First-principles data

[GGA-PBEsol] Si2Sb3AsO14 (space group P3) (remark: doubtful: the cell and its end members may not have kept one structure): excess enthalpy over a mechanical mixture of P63/m SiSb2O7 and P63/m SiAs2O7 = 10.11 meV/atom
[r2SCAN meta-GGA] YB6 (space group Pm-3m), neutral C interstitial, 28-atom cell: N(E) within ~0.4 eV of E_F = 0.114 states/eV per atom
[vdW-DF-cx] HfSnSiGeO8 (space group Imm2) (remark: doubtful: it includes the strain energy of another functional's geometry): excess enthalpy over a mechanical mixture of Immm Sn2SiGeO8 and Immm Hf2SiGeO8 = 9.798 meV/atom
[GGA-PBEsol] Co3Au (space group Pm-3m), (111) surface, 6.3 Å film: workfunction = 5.16 eV